Computed values

| crystal | symmetry | case | theory | remark | result | measured |
|---|---|---|---|---|---|---|
| cesium hexafluoromanganate(IV) | #164 | - | rSCAN | - | net magnetic moment μ 0.33 μ_B/atom | - |
| Ag₂LiRbSe₂ | #12 | - | PBEsol | - | compression modulus 11 GPa | - |
| CoIrZr₂ | #166 | +0.75% shear strain between [110] and [001] | HSE06 | - | net magnetic moment μ 0.00 μ_B/atom | - |
| SnCsTe₂ | #140 | - | SevenNet-l3i5 (machine-learned potential) | - | V/N 41.9 Å^3/atom | - |
| Al₃GaP₄ | #38 | - | PBEsol+D3 | doubtful | effective mass of electrons 0.36 m0 | - |
| AlNiTlF₆ | #149 | - | GW (G₀W₀@r2SCAN) | doubtful: the step to a band edge, which was taken from another method's bands, may not hold here | computed bandgap energy 7.54 eV | - |
| HgCd₆Se₇ | #160 | - | Stillinger-Weber (force field) | - | compression modulus 53 GPa | - |
| Ge₃Si₃N₈ | #146 | +0.75% biaxial strain in the (0001) plane | GW (G₀W₀@r2SCAN) | - | computed bandgap energy 4.79 eV | - |
| keatite (silica) | - | +0.75% uniaxial strain along [001] | PBEsol | - | effective mass of electrons 0.54 m0 | SiO2 (amorphous): electron mass = 0.5 m_e (film, tunnelling effective mass, thermally grown thin oxide, Fowler-Nordheim tunnelling) |
| Co₃RuSi₈ | #65 | at 12 GPa | r2SCAN | - | electronic density of states near the Fermi level (within about 0.4 eV) 0.355 states/eV per atom | - |
| RbLaNiO3 | C2/m | - | PBE+U | - | V/N 16.8 Å^3/atom | - |
| Mn2NiMoO6 | R3 | - | r2SCAN | doubtful | net magnetic moment μ 0.80 μ_B/atom | - |
| PdTa₃ | #223 | - | SevenNet-0 (machine-learned potential) | - | longitudinal wave speed cL in a polycrystal 3.970 km/s; transverse wave speed cT in a polycrystalline solid 1.424 km/s; θD^el 185.1 K | - |
| cesium hexafluoroiodate(V) | #166 | - | PBEsol | doubtful | harmonic mean of the directional hole effective masses 5.238 m0 | - |
| Al₂Fe₃Ti | #123 | - | PBEsol+DMFT | - | largest paramagnetic-state d-shell local moment at long times 0.828 μB; max. instantaneous d moment 1.822 μB; quasiparticle mass enhancement 1.735 | - |
| AlAgMg₂ | #194 | on the lattice of Mg2CuAl | TPSS | - | electronic density of states near the Fermi level (within about 0.2 eV) 0.284 states/eV per atom | - |
| Zn₃MgSTe₃ | #38 | - | GW (G₀W₀@PBE) | - | computed lowest direct bandgap 1.366 eV | - |
| Ir₁₀TiTa | #47 | -1% biaxial strain in the (001) plane | r2SCAN | - | computed bandgap energy 0.00 eV | - |
| C₅FeO₅ | #15 | +2.4% biaxial strain in the (100) plane | r2SCAN+D3(BJ) | - | effective mass of electrons 4.13 m0 | - |
| Rh₂ScYbTe₂ | #115 | +1% biaxial strain in the (001) plane, other dimensions held | HSE06 | - | electronic density of states near the Fermi level (within about 0.2 eV) 0.382 states/eV per atom | - |
| Ni5CuSb2 | R3m | R3m order with 75% unlike pairs | optPBE-vdW | doubtful: it includes the strain energy of another functional's geometry | total energy with respect to the R3̄m configuration with 100% unlike-atom pairs 46.68 meV per atom | - |
| Sn₃TiS₆Se₂ | #5 | +1.6% biaxial strain in the (100) plane | PET-OMat-S (machine-learned potential) | - | strain energy 2.128 meV per atom; average in-plane normal stress (+ tensile, − compressive) 0.828 GPa | - |
| Co4AgTi5 | P4/mmm | - | rev-vdW-DF2 | - | net magnetic moment μ 0.29 μ_B/atom | - |
| Au₃Ta | #221 | - | LDA | - | electronic density of states near the Fermi level (within about 0.2 eV) 1.743 states/eV per atom; average Fermi velocity 2.093 10⁵ m/s | - |
| TiFe6Ge4Si2 | P6/mmm | - | HSE06 | doubtful: this method may have relaxed the cell to another structure than the given one | V/N 13.8 Å^3/atom | - |
| SrTaNO2 | Pmc21 | +2% uniaxial strain along [010] | r2SCAN | - | V/N 13.5 Å^3/atom | - |
| InAlAgLiS₄ | #82 | +2.25% shear strain between [001] and [100] | r2SCAN | doubtful | harmonic mean of the directional hole effective masses 1.587 m0 | - |
| CeNaKCl₆ | #8 | - | PBEsol | - | mean distance between the cerium site and the 6 closest atoms 2.608 Å | - |
| C5H13Cl3N2Mn | P21 | - | optB88-vdW | doubtful: it includes the strain energy of another functional's geometry | E_form -0.47 eV/atom | - |
| La4SbAs2Te | P2/m | - | TM | - | E_form -1.59 eV/atom | - |
| titanium monoselenide | #187 | on the lattice of ZrSe | PBEsol+DMFT | - | computed bandgap energy 0.00 eV | - |
| Mn₇Fe₂ | #189 | - | r2SCAN | - | E_form 0.57 eV/atom | - |